DFT results

crystal & symmetry & case & method & remark & result \\
\hline
Sr2Ca2Bi2O & I4/mmm & at 300 K & r²SCAN+rVV10 & - & median speed (heat carriers along the worst direction) 1.4 km/s; median lifetime (heat carriers along the worst direction) 25 ps \\
CaAl2Si2-type BaMg2As2 & P-3m1 & - & r²SCAN + spin-orbit coupling & - & undoped carriers of each sign (900 K) 3e+16 per cm³ \\
BiAgBa$_2$ & Fm$\bar{3}$m, no. 225 & - & r²SCAN + spin-orbit coupling & The undoped crystal's own electrons and holes change the coefficient by 10 μV/K or more up to 10¹⁸ per cm³ at 300 K, up to 10¹⁹ at 600 K and up to 10²⁰ at 900 K, and the second set's often at heavier doping and lower temperature too. Those values, of which some even have their sign reversed, hang on the gap, and on giving electrons and holes the same relaxation time. r2SCAN usually makes a gap too narrow. HSE06 gives these bands a gap of 0.23 eV & undoped conductivity over relaxation time (300 K) 0.086 ×10¹⁸ per Ω m s; undoped conductivity over relaxation time (600 K) 2.0 ×10¹⁸ per Ω m s; undoped conductivity over relaxation time (900 K) 7.2 ×10¹⁸ per Ω m s \\
NiSiO$_3$ & C2/c, no. 15 & - & r²SCAN+U & without LO-TO splitting & highest zone-center phonon 1048 cm-1 \\